DFT results

a single Ag atom adsorbed on Cu(110) was studied in r2SCAN+rVV10, where its exchange-reaction energy with a surface atom equals 0.197 eV.